First-principles data

At the r2SCAN level, Fe4Ni (space group I4/m) shows a magnetization M of 2.39 μB/atom. When Fe0.8Ni0.2 (alloy) is measured, the saturation moment per atom is 2.22 μB.

According to r2SCAN, ZrTiCoIr (space group F-43m) has a magnetization M of 0.44 μB/atom.

At the r2SCAN level, Mn4N3Zn (space group P63/mmc) shows a magnetization M of 0.00 μB/atom.

According to r2SCAN+rVV10, C16H12FeN8 (space group C2/c) has a magnetization M of 0.00 μB/atom.

According to r2SCAN, AgPd2Pt9 (space group P4/mmm) has a magnetization M of 0.10 μB/atom.

According to r2SCAN+U+rVV10, Br3KV (space group P63/mmc) has a magnetization M of 0.00 μB/atom.

At the r2SCAN+rVV10 level, CePa3Se8 (space group R-3m) shows a magnetization M of 0.25 μB/atom.

According to r2SCAN, CoRh2Sc3 (space group P4/mmm) has a magnetization M of 0.06 μB/atom.

According to r2SCAN, CoFeNiTa (space group Pmmm) has a magnetization M of 0.47 μB/atom.

According to r2SCAN+U, Ba4CaCu2F28Fe4 (space group C2) has a magnetization M of 0.00 μB/atom.

According to r2SCAN, Cd2Na3O6Pd (space group C2/m) has a magnetization M of 0.08 μB/atom.

At the r2SCAN+U+rVV10 level, Br9Cr2Rb3Sn (space group P-3m1) shows a magnetization M of 0.53 μB/atom.